CdZn2SeTe2 (Cm) by DFT-r2SCAN → hole effective mass m_h* harmonically averaged over directions 0.243 m_e
BaPbSi2O6 (Amm2) by DFT-PBE (remark: doubtful: it relaxed to a cell whose proportions differ from the given one's by over 8%) → hole effective mass m_h* harmonically averaged over directions 1.103 m_e
α-cristobalite SiO2 (P43212), at 7.5 GPa by DFT-PBEsol (remark: doubtful) → hole effective mass m_h* harmonically averaged over directions 1.712 m_e
monoclinic HfGe2TiO8 (C2/m), +1% isotropic strain within the (010) plane by DFT-r2SCAN → hole effective mass m_h* harmonically averaged over directions 1.784 m_e, ΔE vs. the undeformed cell 2.397 meV atom⁻¹, average in-plane stress (tensile positive) 3.954 GPa
hexagonal AcI3 (actinium iodide) (P63/m) by r2SCAN+D4 (remark: doubtful) → hole effective mass m_h* harmonically averaged over directions 0.756 m_e
monoclinic GeSn2N4 (P21/m), under uniaxial strain of -1% in the [001] direction by DFT-PBEsol (remark: doubtful) → hole effective mass m_h* harmonically averaged over directions 4.645 m_e
hexagonal BeLu2P2S (P-6m2) by DFT-PBEsol → hole effective mass m_h* harmonically averaged over directions 0.376 m_e
hexagonal Al2NP (P-6m2) by DFT-r2SCAN → hole effective mass m_h* harmonically averaged over directions 1.394 m_e